DFT results

Compound & Space group & Case & Functional & E$_{vac}$ − E$_F$ [eV] \\
\hline
Hf$_2$V$_2$Si$_3$ & P2$_1$/c, no. 14 & (21$\bar{1}$) surface plane & r2SCAN meta-GGA & 4.40 \\